Computed values

MgIn3Ga2O8 (space group Imm2) by SevenNet-0 (machine-learned potential) => Hill shear modulus 41.89 GPa, E_VRH 114.0 GPa, ω_max(Γ) of the simulation cell 530.5 cm⁻¹, alloy formation enthalpy from the F-43m parent compounds MgGa5O8 and MgIn5O8 27.15 meV per atom, Poisson's ratio νH in the Hill approximation 0.361, longitudinal sound velocity vl (polycrystalline) 5.729 km/s
BaMgAuGa2 (space group No. 44) by PET-OMAD-S (machine-learned potential) => Hill shear modulus 22.94 GPa, E_VRH 60.19 GPa, Poisson's ratio νH in the Hill approximation 0.312, longitudinal sound velocity vl (polycrystalline) 3.416 km/s, transverse acoustic velocity vT in polycrystalline form 1.787 km/s, Debye temperature from elastic constants 209.2 K
PdZn5 (space group P-62m) by PET-OMAD-S (machine-learned potential) => Hill shear modulus 40.17 GPa, E_VRH 107.3 GPa, elastic tensor component C11 162.6 GPa, elastic tensor component C12 92.21 GPa, elastic tensor component C13 70.88 GPa, elastic tensor component C33 184.6 GPa
Nb8NiPt3 (space group I4mm) by MACE-MPA-0 (machine-learned potential) => Hill shear modulus 70.34 GPa, E_VRH 189.3 GPa, ω_max(Γ) of the simulation cell 216.8 cm⁻¹, alloy formation enthalpy from the P4/nmm parent compounds Nb2Pt and Nb2Ni -7.933 meV per atom, Poisson's ratio νH in the Hill approximation 0.345, longitudinal sound velocity vl (polycrystalline) 5.119 km/s
TaCo5 (space group No. 65) by EAM (force field) => Hill shear modulus 72.65 GPa, E_VRH 194.1 GPa, Poisson's ratio νH in the Hill approximation 0.336, longitudinal sound velocity vl (polycrystalline) 5.182 km/s, transverse acoustic velocity vT in polycrystalline form 2.575 km/s, Debye temperature from elastic constants 375.6 K
Sc8MgZn3Ga4 (space group No. 221) by PET-OMat-S (machine-learned potential) => Hill shear modulus 37.33 GPa, E_VRH 95.71 GPa, ω_max(Γ) of the simulation cell 306.7 cm⁻¹, alloy formation enthalpy from the Fm-3m parent compounds Sc2ZnGa and Sc2MgGa -0.101 meV per atom, Poisson's ratio νH in the Hill approximation 0.282
Li2AgAsSeS3 (space group No. 8) by PET-MAD-S 1.6 (machine-learned potential) => Hill shear modulus 14.08 GPa, E_VRH 37.59 GPa, ω_max(Γ) of the simulation cell 409.9 cm⁻¹, alloy formation enthalpy from the I-42m parent compounds Li2AgAsS4 and Li2AgAsSe4 2.100 meV per atom, Poisson's ratio νH in the Hill approximation 0.335, longitudinal sound velocity vl (polycrystalline) 3.985 km/s
Ta2TiW3Mo10 (space group No. 47) by EAM (force field) => Hill shear modulus 114.0 GPa, E_VRH 298.9 GPa, ω_max(Γ) of the simulation cell 292.5 cm⁻¹, alloy formation enthalpy from the P42/mmc parent compounds TaW2Mo5 and TaTi2Mo5 0.271 meV per atom, Poisson's ratio νH in the Hill approximation 0.311, longitudinal sound velocity vl (polycrystalline) 5.783 km/s
Nb3AgHg (space group No. 42) by PET-MAD-S 1.6 (machine-learned potential) => Hill shear modulus 39.49 GPa, E_VRH 107.4 GPa, alloy formation enthalpy from the I4/mmm parent compounds Nb3Ag2 and Nb3Hg2 -22.65 meV per atom, Poisson's ratio νH in the Hill approximation 0.360, longitudinal sound velocity vl (polycrystalline) 4.125 km/s, transverse acoustic velocity vT in polycrystalline form 1.931 km/s
Ba5SrPd4Cd4 (space group No. 12) by PET-OMat-S (machine-learned potential) => Hill shear modulus 12.37 GPa, E_VRH 32.29 GPa, ω_max(Γ) of the simulation cell 141.4 cm⁻¹, alloy formation enthalpy from the Immm parent compounds Ba3Pd2Cd2 and Sr3Pd2Cd2 7.153 meV per atom, Poisson's ratio νH in the Hill approximation 0.305, longitudinal sound velocity vl (polycrystalline) 2.729 km/s
CsRbAuP (space group No. 40) by HSE06 hybrid DFT => Hill shear modulus 5.46 GPa, E_VRH 14.90 GPa, Poisson's ratio νH in the Hill approximation 0.364, longitudinal sound velocity vl (polycrystalline) 2.160 km/s, transverse acoustic velocity vT in polycrystalline form 1.000 km/s, Debye temperature from elastic constants 103.6 K
Ti5NbAl2C4 (space group No. 164) by MACE-MPA-0 (machine-learned potential) => Hill shear modulus 101.2 GPa, E_VRH 245.5 GPa, elastic tensor component C11 345.9 GPa, elastic tensor component C12 111.2 GPa, elastic tensor component C13 62.00 GPa, elastic tensor component C33 190.3 GPa
Ag2BiSbF8 (space group No. 139) by DFT (PBEsol) => Hill shear modulus 23.51 GPa, E_VRH 64.38 GPa, ω_max(Γ) of the simulation cell 408.4 cm⁻¹, Poisson's ratio νH in the Hill approximation 0.369, longitudinal sound velocity vl (polycrystalline) 4.153 km/s, transverse acoustic velocity vT in polycrystalline form 1.893 km/s
Ni2Pd2Cu (space group No. 63) by r2SCAN meta-GGA (remark: doubtful: the result may have an error that comes from the set-up or the analysis) => Hill shear modulus 43.96 GPa, E_VRH 122.3 GPa
AuSn5P4 (space group I4/mmm) by PET-MAD-S 1.6 (machine-learned potential) => Hill shear modulus 32.42 GPa, E_VRH 84.91 GPa, elastic tensor component C11 115.0 GPa, elastic tensor component C12 70.10 GPa, elastic tensor component C13 37.07 GPa, elastic tensor component C33 149.9 GPa
BaAuBiSe3 (space group No. 11) by PET-OMAD-S (machine-learned potential) => Hill shear modulus 14.90 GPa, E_VRH 38.99 GPa, Poisson's ratio νH in the Hill approximation 0.308, longitudinal sound velocity vl (polycrystalline) 2.668 km/s, transverse acoustic velocity vT in polycrystalline form 1.404 km/s, Debye temperature from elastic constants 152.9 K
Ca4Zn3In (space group No. 139) by PET-OMat-S (machine-learned potential) => Hill shear modulus 22.28 GPa, E_VRH 54.11 GPa, elastic tensor component C11 65.24 GPa, elastic tensor component C12 7.20 GPa, elastic tensor component C13 21.32 GPa, elastic tensor component C33 53.93 GPa
TaW3Mo4 (space group No. 71) by EAM (force field) => Hill shear modulus 126.9 GPa, E_VRH 330.1 GPa, Poisson's ratio νH in the Hill approximation 0.300, longitudinal sound velocity vl (polycrystalline) 5.548 km/s, transverse acoustic velocity vT in polycrystalline form 2.963 km/s, Debye temperature from elastic constants 390.8 K
Nb3MoCo8 (space group No. 156) by PET-OMat-S (machine-learned potential) => Hill shear modulus 93.83 GPa, E_VRH 242.6 GPa, elastic tensor component C11 350.4 GPa, elastic tensor component C12 129.9 GPa, elastic tensor component C13 120.9 GPa, elastic tensor component C33 316.0 GPa
HgGePAs (space group Cc) by DFT (PBEsol) => Hill shear modulus 32.51 GPa, E_VRH 84.05 GPa, ω_max(Γ) of the simulation cell 363.5 cm⁻¹, Poisson's ratio νH in the Hill approximation 0.293, longitudinal sound velocity vl (polycrystalline) 4.089 km/s, transverse acoustic velocity vT in polycrystalline form 2.214 km/s
MgCd3Zn2Te5S (space group No. 8) by PET-OMat-S (machine-learned potential) => Hill shear modulus 15.25 GPa, E_VRH 40.36 GPa, ω_max(Γ) of the simulation cell 264.8 cm⁻¹, alloy formation enthalpy from the Cm parent compounds MgCd3Zn2S6 and MgCd3Zn2Te6 41.18 meV per atom, Poisson's ratio νH in the Hill approximation 0.323, longitudinal sound velocity vl (polycrystalline) 3.399 km/s
KLiZnTe2 (space group I-4m2) by DFT (PBEsol) => Hill shear modulus 11.16 GPa, E_VRH 28.89 GPa, elastic tensor component C11 56.64 GPa, elastic tensor component C12 6.72 GPa, elastic tensor component C13 11.70 GPa
Ta5MoN6 (space group No. 174) by PET-OMAD-S (machine-learned potential) => Hill shear modulus 168.0 GPa, E_VRH 425.0 GPa, elastic tensor component C11 483.2 GPa, elastic tensor component C12 230.3 GPa, elastic tensor component C13 164.1 GPa, elastic tensor component C33 632.8 GPa
Si3Te4 (space group No. 12) by SevenNet-l3i5 (machine-learned potential) => Hill shear modulus 15.71 GPa, E_VRH 38.52 GPa, ω_max(Γ) of the simulation cell 274.2 cm⁻¹, Poisson's ratio νH in the Hill approximation 0.226, longitudinal sound velocity vl (polycrystalline) 2.918 km/s, transverse acoustic velocity vT in polycrystalline form 1.737 km/s